Simulation summary

Calculations on LiCuPO4 [P-1, No. 2] with PBEsol+U yield a calculated maximum gap around the Fermi energy of 2.145 eV and a calculated ε(lowest unoccupied) − ε(highest occupied) of 0.893 eV.
Calculations on SnGe7Si4 [P3m1, No. 156] with PBE0 yield a calculated maximum gap around the Fermi energy of 0.845 eV and a calculated ε(lowest unoccupied) − ε(highest occupied) of 0.845 eV.
In experiments on Al0.5In0.5N (alloy, wurtzite, P63mc), the optical gap is 2.56 eV (film, sputtered on sapphire, degenerate n-type 10^20-10^21 cm-3, Burstein-Moss shifted). With mBJ, we obtain for O substituting for N (site 4 of 6) in InAlN2 [Cm] (1 in 18) a calculated maximum gap around the Fermi energy of 1.791 eV and a calculated ε(lowest unoccupied) − ε(highest occupied) of 0.000 eV.
Calculations on a neutral Al-on-Sc antisite defect (Al_Sc) in Sc2AlN3 [Immm, No. 71] (calculated in a cell of 30 atoms) with DFT-PBE yield a calculated maximum gap around the Fermi energy of 0.700 eV and a calculated ε(lowest unoccupied) − ε(highest occupied) of 0.700 eV.